r²SCAN predicts that (111) cleavage through a layer of substitutional Se on Ir sites in Ir [Fm-3m] (3.91 Se per nm² or 1 per 4 primitive cells of the plane, neutral cell, cut between atomic planes 2.22 Å apart, with Se in the crystal before cleaving) has a Bader charge of Se of 0.25 e, a shortest Se-Ir distance of 2.433 Å and an expansion normal to the sheet of 0.11 Å. r²SCAN gives the Mg-Se pair (Mg_In–Se_P) in zinc blende InP (charge 0, atom: Se with 1 Mg at 2.63 Å and 3 In at 2.70 Å, part of the defect) a Bader charge of Se (ground state) of -0.93 e. r²SCAN gives the vacancy-H pair (V_Se–H_i) in sphalerite ZnSe (charge -1, atom: Se with 4 Zn at 2.43 to 2.86 Å, 3.7 Å from the defect) (remark: the vacancy's electrons may be shared out unevenly) a Bader charge of Se (ground state) of -0.81 e and a change in the Bader charge of Se (from the perfect crystal) of -0.01 e.